First-principles data

[EV93] ordered GeSe0.5Te0.5 (space group Cm, no. 8) (remark: doubtful): mean electronic relative permittivity = 27.73, long-wavelength refractive index (mean over directions) = 5.266
[N12] Au1 O2 Rh1 (space group P63/mmc, no. 194) (remark: doubtful): mean electronic relative permittivity = 13.52, long-wavelength refractive index (mean over directions) = 3.676